Crystal; Symmetry; System; Method; Remark; Result
monoclinic HfO₂; #14; Ru_Hf, spin state with total moment 3 μB for defect charge +1 and 2 μB for defect charge 0; DD-r²SCAN; such values missed their lab check; "relaxation energy in charge state +1, from the equilibrium geometry of charge state 0 0.81 eV; mean number of phonons emitted (Huang–Rhys factor) on relaxing in charge state +1 from the charge 0 geometry 17; ħΩ (charge +1, +1/0 configuration coordinate) 40 meV; relaxation energy in charge state 0, from the equilibrium geometry of charge state +1 0.86 eV; mean number of phonons emitted (Huang–Rhys factor) on relaxing in charge state 0 from the charge +1 geometry 17; ħΩ (charge 0, +1/0 configuration coordinate) 41 meV"
beta-Si₃N₄; #176; v_Si, spin state with total moment 2 μB for defect charge 0 and 1 μB for defect charge -1; DFT-r2SCAN; "from an extrapolated curve; such values missed their lab check"; "relaxation energy in charge state 0, from the equilibrium geometry of charge state -1 0.55 eV; mean number of phonons emitted (Huang–Rhys factor) on relaxing in charge state 0 from the charge -1 geometry 7.3"
alpha-quartz SiO₂; #154; Feᵢ, spin state with total moment 4 μB for defect charge +2 and 3 μB for defect charge +1; DFT-HSE06; such values missed their lab check; "relaxation energy in charge state +2, from the equilibrium geometry of charge state +1 1.03 eV; relaxation energy in charge state +1, from the equilibrium geometry of charge state +2 1.23 eV"
4H-SiC; #186; Auᵢ, μ_tot(q = +1) = 0 μB, μ_tot(q = 0) = 1 μB, q = +1 in a metastable atomic configuration; DFT-HSE06; "one charge is never the lowest (negative U); such values missed their lab check"; "relaxation energy in charge state +1, from the equilibrium geometry of charge state 0 0.68 eV; mean number of phonons emitted (Huang–Rhys factor) on relaxing in charge state +1 from the charge 0 geometry 28; ħΩ (charge +1, +1/0 configuration coordinate) 22 meV; relaxation energy in charge state 0, from the equilibrium geometry of charge state +1 0.71 eV; mean number of phonons emitted (Huang–Rhys factor) on relaxing in charge state 0 from the charge +1 geometry 27; ħΩ (charge 0, +1/0 configuration coordinate) 23 meV"